ThOs$_{2}$Si$_{2}$ [No. 139] | r2SCAN | electron–phonon coupling constant λ: 0.34 | percentage of the electron-phonon coupling constant λ from the three lowest branches: 38 % | superconducting critical temperature T$_{c}$: 0.00 K | superconducting Tc from anisotropic theory: 0.00 K | electronic heat capacity coefficient renormalised by electron-phonon coupling: 7.5 mJ/(K² mol of formula units) | total DOS at the Fermi level (both spins): 0.48 per eV per atom
Ag$_{2}$Zn$_{3}$F$_{8}$ [No. 12], hole-type charge carriers | HSE06+SOC (remark: The holes are so heavy that they may hop rather than move in bands, which the calculation assumes) | Seebeck coefficient (1e+18 cm⁻³ doping, 900 K): 854 μV/K | Seebeck coefficient (1e+19 cm⁻³ doping, 900 K): 656 μV/K | Seebeck coefficient (1e+20 cm⁻³ doping, 900 K): 457 μV/K | Seebeck coefficient (1e+21 cm⁻³ doping, 900 K): 258 μV/K